Simulation summary

Within binary-encounter-Bethe (BEB) theory on G0W0 levels//ωB97X-D3(BJ), gaseous PN (name: phosphorus mononitride) (remark: not checked against measurements) is found to have an electron-impact TICS at 200 eV of 3.76 Å², an electron-impact TICS at 500 eV of 2.18 Å² and an electron-impact TICS at 1000 eV of 1.31 Å².